First-principles data

r2SCAN+rVV10 run on lanthanum phosphide La4P3 in R-3m finished: E_f = -1.52 eV per atom
r²SCAN run on YbAu2 intermetallic in I4/mmm finished: magnetization M = 0.00 μB per atom
r2SCAN+rVV10 run on Na3S2Se2Ta in Fmm2 finished: calculated band gap = 2.16 eV
HSE run on Cr2O5 in C2/m finished: calculated minimum direct energy gap = 3.40 eV, theoretical density = 2.89 g/cm³
HSE run on lutetium cadmium niobium oxide LuCd2NbO6 in R3 finished: V/N = 13.2 A^3/atom
GGA-PBE run on Zr3Pd3Bi4 intermetallic in I-43d finished: E_f = -0.44 eV per atom
r²SCAN run on CrMnBe4 intermetallic in F-43m finished: E_f = -0.20 eV per atom
r²SCAN run on europium bismuth oxide Eu4Bi2O in I4/mmm finished: G = 28.6 GPa, Young's modulus = 71 GPa